Computed values

SnPtS3Se (Cm, monoclinic) by rVV10 => lowest optical-branch frequency at the BZ center (negative for an imaginary mode) 84.73 cm⁻¹
BiNbO4 (Pbcn, orthorhombic), fixed BiVO4 cell by r2SCAN meta-GGA => lowest optical-branch frequency at the BZ center (negative for an imaginary mode) -67.48 cm⁻¹, mean high-frequency relative permittivity 5.893, long-wavelength refractive index n∞ averaged over polarisation directions 2.428